DFT results

r²SCAN predicts that orthorhombic SrSc2Ga4 [Immm, No. 71] has an electric field gradient Vzz at Sr of 1.93 ×10²¹ V/m², a η of the EFG at Sr of 0.94, an abs(CQ) for Sr of 14.2 MHz, a highest NQR transition frequency for Sr of 2.19 MHz, an electric field gradient Vzz at Sc of -1.58 ×10²¹ V/m² and a η of the EFG at Sc of 0.16.
r²SCAN predicts that cubic HfNiCuAl [F-43m, No. 216] has an ωp of 3.91 eV, a root-mean-square Fermi velocity of 4.63 ×10⁵ m/s and a resistivity–mean free path product (ρλ) of 15.4 ×10⁻¹⁶ Ω m².
r²SCAN gives K4P4O12·2H2O [P-1] a C11 of 36.5 GPa, a C12 of 17.3 GPa, a C13 of 20.1 GPa, a C22 of 37.4 GPa, a C23 of 25.0 GPa and a C33 of 43.2 GPa.
r2SCAN+rVV10 predicts that triclinic C10H11ClCuN4O [P-1, No. 2] has an occupation n_2p per N atom of 3.4, an occupied N 2p band centre relative to the VBM of -4.83 eV, an occupation n_1s per H atom of 0.7, an occupied H 1s band centre relative to the VBM of -6.10 eV, an occupation n_3p per Cl atom of 5.6 and an occupied Cl 3p band centre relative to the VBM of -2.01 eV.
r²SCAN gives tetragonal La2Ag2O2SeS [P4mm, No. 99] a ⟨q_Bader⟩(Ag) of 0.28 e, a ⟨q_Bader⟩(La) of 2.06 e, a ⟨q_Bader⟩(O) of -1.34 e, a ⟨q_Bader⟩(Se) of -0.96 e and a ⟨q_Bader⟩(S) of -1.04 e.
r2SCAN+rVV10 predicts that hexagonal La6AuTe2 [P-62m, No. 189] has an occupation n_5s per Te atom of 1.6, an EF-referenced center of mass of the occupied Te 5s partial DOS of -12.10 eV, an occupation n_5p per Te atom of 4.2 and an EF-referenced center of mass of the occupied Te 5p partial DOS of -3.97 eV.
r2SCAN+U predicts that monoclinic Sr3Co2O6 [C2/m, No. 12] has a mean Bader atomic volume of strontium of 16.1 Å^3, a mean Bader atomic volume of cobalt of 9.0 Å^3 and a mean Bader atomic volume of oxygen of 13.9 Å^3.
r2SCAN+rVV10 gives monoclinic GaAlS2 [C2/c, No. 15] a ⟨q_Bader⟩(Ga) of 0.64 e, a ⟨q_Bader⟩(Al) of 2.34 e and a ⟨q_Bader⟩(S) of -1.49 e.
r²SCAN predicts that rhombohedral HgMn4PaS8 [R3m, No. 160] has a mean Bader atomic volume of mercury of 24.2 Å^3, a mean Bader atomic volume of manganese of 11.9 Å^3, a mean Bader atomic volume of protactinium of 18.6 Å^3 and a mean Bader atomic volume of sulfur of 26.2 Å^3.
r²SCAN gives Al2Ge2O7 [P21/c] a conduction-band effective mass along the bc-plane normal of 0.36 m0, a me* along b of 0.41 m0 and an electron effective mass along the c axis of 0.44 m0.
r²SCAN predicts that hexagonal HoRh3Si2 [P6/mmm, No. 191] has a mean Bader atomic volume of holmium of 15.9 Å^3, a mean Bader atomic volume of rhodium of 18.5 Å^3 and a mean Bader atomic volume of silicon of 11.5 Å^3.
r²SCAN gives tetragonal La2Rh3PdGa4 [P-4m2, No. 115] an optical absorption per unit volume of a small spherical particle in water between 400 and 700 nm of 19 μm²/μm³ and an optical absorption per unit volume of a small spherical particle in water between 700 and 1350 nm of 6.0 μm²/μm³.
HSE predicts that tetragonal RbKIn2Te4 [I422, No. 97] has a computed electronic band gap of 1.79 eV.
r²SCAN predicts that monoclinic Ag5F2 [C2/m, No. 12] has an optical reflectivity R at 450 nm of 33 %, an optical reflectivity R at 550 nm of 39 %, an optical reflectivity R at 633 nm of 49 % and an optical reflectivity R at 650 nm of 51 %.
r²SCAN predicts that monoclinic Ti4Co2AgIn4 [P2/m, No. 10] has a modulus of rigidity of 55.6 GPa, a modulus of elasticity in tension of 142 GPa, a Poisson ratio (ν) of 0.28, a volumetric mass density of 7.52 g/cm3, a modulus of hydrostatic compression of 105 GPa and an elastic anisotropy (universal index) of 0.17.
r²SCAN gives rhombohedral Ca3Au2 [R-3, No. 148] an orbital-resolved DOS at EF for Ca 3d (eV⁻¹ per Ca atom) of 0.43 and an orbital-resolved DOS at EF for Au 5d (eV⁻¹ per Au atom) of 0.035.
r²SCAN predicts that orthorhombic SrRuGa4 [Pmma, No. 51] has an unscreened Drude ħω_p of 3.99 eV, a minimum unscreened plasma energy over polarizations of 2.41 eV, a lowest plasmon excitation energy of 13.66 eV, a fraction of incident sunlight absorbed by an opaque specimen of 46 %, a daylight transmittance of a 10 nm film of 21 % and a hyperbolic window width of 0.00 eV.
r2SCAN with spin–orbit coupling predicts that tetragonal AgGa5Se8 [P-42m, No. 111] has a hole-band spin splitting of 0.00 meV, a SOC-induced conduction-band spin splitting of 0.00 meV and a CB spin-splitting coefficient α of 0.09 eV Å.
r²SCAN predicts that orthorhombic Zr2CoPt [Amm2, No. 38] has a mean Bader atomic volume of zirconium of 14.2 Å^3, a mean Bader atomic volume of cobalt of 18.8 Å^3 and a mean Bader atomic volume of platinum of 24.4 Å^3.
r²SCAN predicts that orthorhombic Y3Au2Ga9 [Immm, No. 71] has a lightness in the CIE L*a*b* color space of 82, an a* of -1, a colour coordinate b* of 1 and a chroma C* of 2.
r2SCAN+rVV10 gives AgGa4Te7 [Pmn21] a valence-band separation Ev1 − Ev2 within the VBM spin channel of 0.02 eV.
r2SCAN+U gives orthorhombic FeSeO4 (ferrous selenate) [Pmn21, No. 31] a magnetization M of 0.00 μB/atom.
r2SCAN+U gives monoclinic Cs2Sr2NpO6 [C2/m, No. 12] a computed direct band gap of 3.05 eV and a computed band gap in the presence of spin-orbit coupling of 2.74 eV.
HSE predicts that cubic Sr4NiRh3O12 [Im-3m, No. 229] has a maximum absolute local magnetic moment on Ni (atomic-sphere integration) of 1.74 Bohr magnetons, a maximum absolute local magnetic moment on Rh (atomic-sphere integration) of 0.82 Bohr magnetons and a maximum absolute local magnetic moment on O (atomic-sphere integration) of 0.25 Bohr magnetons.